Compound & Symmetry & System & Method & Remark & Result \\
\hline
Sb$_{2}$OS$_{2}$ & - & free-standing 2D crystal, in-plane uniaxial ε = +4.8%, ⊥ shortest lattice translation & LAK & - & ionisation energy 5.6 eV \\
Zn6S5Se & P3m1 & +0.75% biaxial strain in the (0001) plane & PET-OMat-S (machine-learned potential) & - & V/N 21 Å³/atom \\
Nb$_{2}$MnCoSb$_{2}$ & R3m, No. 160 & - & GGA-PBE & - & minimum optical phonon frequency ω$_{min}$ at the Γ point (imaginary modes negative) 129.3 cm⁻¹ \\
hcp Ir & P63/mmc & +2% biaxial strain in the (0001) plane, other dimensions held & MEAM (force field) & - & minimum optical phonon frequency ω$_{min}$ at the Γ point (imaginary modes negative) 141.7 cm⁻¹ \\
Cu$_{3}$CSe & Amm2, No. 38 & uniaxial [010] strain of +1.6% & GGA-PBE & - & longest Cu–X distance (X = first-shell neighbor) 2.069 Å; average Poisson strain -0.641 % \\
α-quartz-type CO$_{2}$ & - & pressurized to 5 GPa & GGA-PBEsol & - & minimum optical phonon frequency ω$_{min}$ at the Γ point (imaginary modes negative) 206.3 cm⁻¹; mean electronic dielectric constant ε$_{∞}$ 3.493 \\
Re$_{3}$WS$_{4}$Se$_{4}$ & - & free-standing 2D crystal & MS2 & doubtful & workfunction 4.0 eV \\
SiO2 & P6222 & - & SevenNet-0+D3(BJ) (machine-learned potential) & - & ΔE relative to P41212 3.51 meV per atom \\
YGaN$_{2}$ & P3m1, No. 156 & -1.2% (0001) biaxial strain & HSE & - & computed lowest direct band-gap energy E$_{dir}$ 2.504 eV \\
SrBiO$_{2}$I & Cmcm, No. 63 & +0.5% (010) biaxial strain & GGA-PBEsol & - & static k value 14 \\
Nd$_{2}$Ti$_{2}$O$_{5}$Se & P4/mmm, No. 123 & - & SevenNet-l3i5 (machine-learned potential) & without LO-TO splitting & highest-frequency Γ mode without LO–TO splitting 646 cm⁻¹ \\
ordered ZnTe$_{0.25}$Se$_{0.75}$ & P-43m, No. 215 & - & PET-OMat-S+D3(BJ) (machine-learned potential) & - & bulk modulus K 58 GPa \\
ordered PdGe$_{0.5}$Si$_{0.5}$ & Pmc2$_{1}$, No. 26 & uniaxially strained by +2% along [001], zero transverse strain & GGA-PBEsol & doubtful & average DOS within approximately ±0.2 eV of the Fermi level 0.251 states/eV per atom \\
ordered AlP$_{0.75}$As$_{0.25}$ & I-42m, No. 121 & +0.5% (001) biaxial strain & DFT-LDA & - & m$_{h}$* (harmonic average over directions) 0.345 m_0; strain energy per atom 0.408 meV per atom; direction-averaged in-plane stress σ$_{ip}$ (positive for tension) 0.633 GPa \\
cubic ZrN & - & uniaxial [001] strain of +0.75% & GGA-PBEsol & - & average DOS within approximately ±0.2 eV of the Fermi level 0.331 states/eV per atom; ⟨v$_{F}$⟩ 10.21 10⁵ m/s; strain energy per atom 1.043 meV per atom; uniaxial stress (tension positive) 3.923 GPa \\
MnS & P6$_{3}$/mmc, No. 194 & shear strain of +2.25% between the [1-100] and [0001] directions & WC & - & magnetic moment per atom 0.0 μ_B/atom \\